Computed values

HSE06 on r2SCAN geometries run on In₂O₃ in the amorphous phase, O atom (bonded to 4 In; 3.80 Å from the defect) at an O vacancy (charge 0; the missing O was bonded to 3 In; nearest metals In at 1.9 Å, In at 2.0 Å, In at 2.3 Å, In at 2.5 Å and In at 3.4 Å) (remark: such values missed their lab check; a learned potential made the glass; it may ionize in a larger cell; includes a lasting rearrangement of the glass; the sign means little, as η is near 1) finished: nuclear quadrupole coupling constant C_Q of ¹⁷O = 2.90 MHz
r2SCAN run on a-InGaO (In:Ga = 2:1), O atom (bonded to 3 In and 1 Ga at 1.90 to 2.52 Å), melt-quench model no. 7, without defects (remark: such values missed their lab check; a learned potential made the glass; the sign means little, as η is near 1) finished: nuclear quadrupole coupling constant C_Q of ¹⁷O = 3.18 MHz, EFG tensor asymmetry = 0.94